Compound  Space group  System  Method  Remark  Result
CdCuHgInTe₄  I-4, No. 82  -  DFT (r2SCAN)  -  net magnetic moment 0.00 μB/atom
AlIr₄Mg₃  Im-3m, No. 229  -  DFT (PBEsol)  -  density 12.70 g/cm³; energy above competing phases 83 meV/atom; states at Fermi level 0.61 per eV per atom
BLi₂  R3m, No. 160  (0001) facet  r2SCAN+rVV10  -  surface energy 0.39 J/m2
Mg2GaAlO5  Ima2  -  DFT (r2SCAN)  -  electronic permittivity 3.25; lowest optical vibration at Γ -167 cm⁻¹; highest vibration at Γ, with the longitudinal shift 822 cm⁻¹
GeMgO₆Te  P4₂nm, No. 102  (210) facet  DFT (r2SCAN)  may be polar  surface energy 1.54 J/m2
La3RuN5  P4/ncc  -  r2SCAN+rVV10  -  largest atomic moment 0.59 μB; magnetisation 0.00 T; size of the spin polarisation at Fermi level 0.00 %; lead of parallel spins over the best other order -70.5 meV per magnetic atom
B₄LuW  Pbam, No. 55  -  DFT (r2SCAN)  -  shear modulus 204 GPa; Young's modulus 475 GPa
B₂K₂S₅  Pnma, No. 62  -  hybrid DFT (HSE06)  -  net magnetic moment 0.00 μB/atom
silver titanate (Ag₂TiO₃)  P-1, No. 2  -  Slack's formula on r2SCAN+U's elastic constants  -  lattice thermal conductivity at 300 K by Slack's formula 0.2 W/(m K)
O₆Rh₂V  P4₂/mnm, No. 136  double counting: following, bands: r2scan, kelvin: 600  r2SCAN+DMFT at 600 K, paramagnetic, with an assumed rate for phonons  with mostly assumed scattering  Seebeck coefficient at 600 K by DMFT 33 μV/K
Ir₂Ni₃O₁₈Pt₃Rh₄  P3, No. 143  -  r2SCAN+U  -  density 9.62 g/cm³; energy above competing phases 118 meV/atom
B₂Cu₂KS₆Sc  P-3, No. 147  gap: HSE06, wavelength: 589, thickness: 500  an independent-particle absorption spectrum (r2SCAN, shifted to HSE06's gap)  -  calculated height of the onset of absorption above the band gap 0.13 eV; refractive index at 589 nm 2.43; birefringence at 589 nm 0.514